DFT results

ωB97M-V/SMD//B3LYP-D4 predicts that the aqueous SiH3-F + OH⁻ reaction (Si-F bond broken) (3 further explicit waters, etchant at 1 mol/L, associative path) (remark: this method missed its lab check; rough, as its top isn't a saddle) has a gas-phase electronic term ΔE‡_gas of the Gibbs energy of activation at 25 °C of -23.4 kJ/mol, a continuum solvation term of the activation Gibbs energy ΔG‡ at 25 °C of 9.3 kJ/mol, a zero-point correction to the Gibbs free energy barrier at 25 °C of 5.3 kJ/mol, a thermal enthalpy term in the activation free energy at 25 °C of 3.3 kJ/mol and a contribution of the entropy of activation to ΔG‡ at 25 °C (−TΔS‡) of 36.3 kJ/mol.